Simulation summary

## amorphous mixed oxide of indium, gallium and zinc in the atomic proportions 2:1:1, In atom (neighbours O at 2.12, 2.16, 2.20, 2.22, 2.23 and 2.30 Å; nearest metal Zn at 2.89 Å; 4.72 Å from the defect) at an O vacancy (charge +1; the missing O was bonded to 1 In, 2 Ga and 1 Zn; nearest metals Ga at 1.8 Å, Ga at 1.9 Å, In at 2.2 Å, Zn at 2.2 Å and In at 3.7 Å)
r²SCAN results
remark: not checked against measurements; a learned potential made the glass; this method's Ga and In couplings were 30 to 70% too small in two measured radicals; the isotropic part lacks core polarization; this form is never the stable one in HSE06
isotropic hyperfine parameter a for In-115: 84.6 MHz
A<sub>min</sub>(¹¹⁵In) (hyperfine principal value of smallest magnitude): 82.4 MHz
principal ¹¹⁵In hyperfine coupling constant of intermediate magnitude: 82.6 MHz
¹¹⁵In A-tensor principal value (largest by absolute value): 88.8 MHz

## InGaZnO<sub>4</sub> (amorphous, low density, 4.75 g/cm³), In atom (neighbours O at 2.07, 2.16, 2.16, 2.25 and 2.25 Å; nearest metal Ga at 2.97 Å; 2.15 Å from the defect) at an O vacancy (charge +1; the missing O was bonded to 3 In; nearest metals In at 1.8 Å, In at 2.0 Å, In at 2.2 Å, Zn at 3.2 Å and Zn at 3.4 Å)
r²SCAN results
remark: not checked against measurements; a learned potential made the glass; this method's Ga and In couplings were 30 to 70% too small in two measured radicals; the isotropic part lacks core polarization; this form is never the stable one in HSE06
isotropic hyperfine parameter a for In-115: 149 MHz
A<sub>min</sub>(¹¹⁵In) (hyperfine principal value of smallest magnitude): 140 MHz
principal ¹¹⁵In hyperfine coupling constant of intermediate magnitude: 142 MHz
¹¹⁵In A-tensor principal value (largest by absolute value): 165 MHz